First-principles data

MS2 run on Ta in Fm-3m finished: density of states within about 0.2 eV of the Fermi level = 1.179 states/eV per atom, mean Fermi velocity = 5.792 10⁵ m/s, energy relative to the bcc structure = 265.2 meV/atom
PBE+D3(BJ) run on rock-salt indium(II) telluride, 1 GPa finished: density of states within about 0.2 eV of the Fermi level = 0.449 states/eV per atom
PBE+D3 run on cubic MgAg2In in Fm-3m, -4.5% uniaxial deformation along [111], cell otherwise fixed (remark: doubtful: the k-mesh, or the interpolation on it, may be too coarse) finished: density of states within about 0.2 eV of the Fermi level = 0.202 states/eV per atom, mean Fermi velocity = 14.15 10⁵ m/s
DFT-PBEsol run on tetragonal HfTi2N3 in I4/mmm, biaxially strained by +2.4% in the (100) plane, cell otherwise fixed finished: density of states within about 0.2 eV of the Fermi level = 0.382 states/eV per atom, energy relative to the unstrained cell = 22.47 meV/atom, mean in-plane stress, positive in tension = 14.32 GPa
DFT-PBEsol run on hexagonal MoN (molybdenum mononitride) in P63/mmc, biaxial ε_∥ = -0.8%, (0001) plane finished: density of states within about 0.2 eV of the Fermi level = 0.366 states/eV per atom, energy relative to the unstrained cell = 2.958 meV/atom, mean in-plane stress, positive in tension = -6.217 GPa
DFT (r2SCAN) run on orthorhombic Fe2Ru3Ni3 in Pmmm finished: density of states within about 0.2 eV of the Fermi level = 0.785 states/eV per atom, spin polarisation near the Fermi level = -3.08 %, largest spin moment on one atom = 2.891 μB
BLYP run on orthorhombic Nb2CN in Pmm2, biaxial ε_∥ = +2%, (100) plane finished: density of states within about 0.2 eV of the Fermi level = 0.614 states/eV per atom, mean Fermi velocity = 3.305 10⁵ m/s, energy relative to the unstrained cell = 16.50 meV/atom, mean in-plane stress, positive in tension = 11.13 GPa
MS2 run on β-strontium disilicide, under uniaxial strain of -1.2% in the [001] direction finished: density of states within about 0.2 eV of the Fermi level = 0.282 states/eV per atom
SCAN run on tetragonal Pt2Cu2Al in I4/mmm finished: density of states within about 0.2 eV of the Fermi level = 0.216 states/eV per atom
LDA (VWN) run on NbMoN2 in Pmm2 finished: density of states within about 0.2 eV of the Fermi level = 0.388 states/eV per atom, mean Fermi velocity = 4.598 10⁵ m/s
PBEsol+SOC run on tetragonal LaAgPb5 in P4/mmm finished: density of states within about 0.2 eV of the Fermi level = 0.444 states/eV per atom
SCAN run on cubic CoAl3 in Pm-3m, under uniaxial strain of +2.4% in the [111] direction finished: density of states within about 0.2 eV of the Fermi level = 0.348 states/eV per atom
DFT-PBE run on monoclinic PtPd3Ge4 in Pm, biaxial ε_∥ = -2%, (001) plane finished: density of states within about 0.2 eV of the Fermi level = 0.335 states/eV per atom, energy relative to the unstrained cell = 6.303 meV/atom, mean in-plane stress, positive in tension = -2.985 GPa
DFT (LDA) run on tetragonal Hf2Ag in I4/mmm finished: density of states within about 0.2 eV of the Fermi level = 0.425 states/eV per atom, mean Fermi velocity = 4.869 10⁵ m/s
DFT (LDA) run on tetragonal PtNiGeSi in P4mm finished: density of states within about 0.2 eV of the Fermi level = 0.267 states/eV per atom, mean Fermi velocity = 6.106 10⁵ m/s
RPBE run on monoclinic AgInSn in Cm, biaxially strained by +2% in the (010) plane, cell otherwise fixed finished: density of states within about 0.2 eV of the Fermi level = 0.461 states/eV per atom
vdW-DF-cx run on SnGeSe4 in P2/m, -3% biaxial strain in the (100) plane (remark: doubtful) finished: density of states within about 0.2 eV of the Fermi level = 0.189 states/eV per atom
DFT-PBE run on orthorhombic PdNiSi2 in Pmc21, under uniaxial strain of -0.8% in the [100] direction finished: density of states within about 0.2 eV of the Fermi level = 0.281 states/eV per atom
DFT-PBE run on cubic Pt (platinum) in Fm-3m, 4 GPa finished: density of states within about 0.2 eV of the Fermi level = 1.796 states/eV per atom, mean Fermi velocity = 4.258 10⁵ m/s
AM05 run on tetragonal Pb2SnNbO6 in P4/mmm, 10 GPa finished: density of states within about 0.2 eV of the Fermi level = 0.358 states/eV per atom
DFT (LDA) run on orthorhombic NbRuRhCo in Pmmm, biaxial ε_∥ = +3%, (001) plane finished: density of states within about 0.2 eV of the Fermi level = 0.978 states/eV per atom, mean Fermi velocity = 3.765 10⁵ m/s
DFT (r2SCAN) run on Ta2AsP in Imm2, +4.5% shear strain between [010] and [100] finished: density of states within about 0.2 eV of the Fermi level = 0.126 states/eV per atom
DFT (r2SCAN) run on trigonal ReMoS2Te2 in P3m1, biaxial ε_∥ = -1%, (0001) plane finished: density of states within about 0.2 eV of the Fermi level = 0.397 states/eV per atom
DFT-PBEsol run on SrNiOTe in Cmcm, at 6 GPa (remark: doubtful: the average over energy may be far from the value at the Fermi level itself, and can even change the other way) finished: density of states within about 0.2 eV of the Fermi level = 0.336 states/eV per atom
DFT (r2SCAN) run on orthorhombic SnGe in Imm2, under uniaxial strain of +1.2% in the [010] direction finished: density of states within about 0.2 eV of the Fermi level = 0.058 states/eV per atom, energy relative to the unstrained cell = 1.015 meV/atom, uniaxial stress, positive in tension = 1.020 GPa
PBE+D3(BJ) run on monoclinic LaYC2I2 in Cm, biaxial ε_∥ = +1.2%, (001) plane finished: density of states within about 0.2 eV of the Fermi level = 0.298 states/eV per atom, energy relative to the unstrained cell = 1.395 meV/atom, mean in-plane stress, positive in tension = 0.927 GPa
DFT-PBE run on monoclinic Mn2STe in P21/m, under uniaxial strain of -1.6% in the [001] direction (remark: doubtful) finished: density of states within about 0.2 eV of the Fermi level = 0.092 states/eV per atom
DFT (LDA) run on tetragonal ZrSnS4 in P-4m2 (remark: doubtful) finished: density of states within about 0.2 eV of the Fermi level = 0.132 states/eV per atom
DFT-PBE run on orthorhombic Hf2ZrV in Imm2, biaxial ε_∥ = +0.5%, (001) plane finished: density of states within about 0.2 eV of the Fermi level = 1.391 states/eV per atom, mean Fermi velocity = 2.227 10⁵ m/s, spin polarisation near the Fermi level = -34.47 %, largest spin moment on one atom = 1.510 μB, energy relative to the unstrained cell = 0.268 meV/atom, mean in-plane stress, positive in tension = 0.386 GPa
rev-vdW-DF2 run on AlB3P4 in Imm2 (remark: doubtful) finished: density of states within about 0.2 eV of the Fermi level = 0.045 states/eV per atom
DFT (LDA) run on 1T-platinum(IV) selenide finished: density of states within about 0.2 eV of the Fermi level = 0.259 states/eV per atom
LDA+SOC run on trigonal YBr (yttrium monobromide) in P-3m1, at the lattice parameters of YI finished: density of states within about 0.2 eV of the Fermi level = 1.574 states/eV per atom, mean Fermi velocity = 1.713 10⁵ m/s